Simulation summary

When Pt4InSn7 (space group P-43m) is calculated with DFT (PBEsol), the shear modulus (VRH average) is 35.03 GPa, the E_VRH is 94.89 GPa, the highest zone-center phonon frequency of the computed cell is 179.0 1/cm, the ν_VRH is 0.354, the isotropic aggregate V_P is 3.796 km/s and the S-wave velocity of the polycrystalline material is 1.804 km/s.

When AlCdPt2 (space group P4/mmm) is calculated with MACE-MPA-0 (machine-learned potential), the shear modulus (VRH average) is 45.52 GPa, the E_VRH is 123.3 GPa, the C11 is 204.4 GPa, the C12 is 108.2 GPa, the C13 is 117.3 GPa and the C33 is 180.8 GPa.

When HfPdPb (space group F-43m) is calculated with DFT (PBEsol), the shear modulus (VRH average) is 53.45 GPa, the E_VRH is 140.6 GPa, the C11 is 185.5 GPa, the C12 is 96.98 GPa and the C44 is 60.64 GPa.

We ran HSEsol+SOC on Cu2ScNaCl6 (space group R-3) and found that its shear modulus (VRH average) is 10.18 GPa, its E_VRH is 26.93 GPa, its highest zone-center phonon frequency of the computed cell is 316.5 1/cm, its ν_VRH is 0.323, its isotropic aggregate V_P is 3.597 km/s and its S-wave velocity of the polycrystalline material is 1.839 km/s.